First-principles data

Task: estimate the LDA on r2SCAN+rVV10 geometries result for a free-standing (-111) film of 6 cation layers cut from monoclinic (P21/c) HfO2 (bare, doped with 2 Gd for Hf and 1 O vacancy per 44 Å² cell, dopants in the second cation layer) (remark: the same calculation in r2SCAN+rVV10 missed its lab check; includes a move of the O vacancy to the surface).
Answer: ΔE_seg with respect to the film centre (negative favours segregation) -0.590 eV per Gd

Q: What does LDA on r2SCAN+rVV10 geometries give for a free-standing (101) slab of tetragonal (P42/nmc) ZrO2 with 6 cation layers (indexed on a 3.6 × 3.6 × 5.2 Å cell, with 2 H2O taken up on each face, doped with 2 Gd for Zr and 1 O vacancy per 45 Å² cell, dopants in the outermost cation layer) (remark: the same calculation in r2SCAN+rVV10 missed its lab check)?
A: The ΔE_seg with respect to the film centre (negative favours segregation) is -0.578 eV per Gd.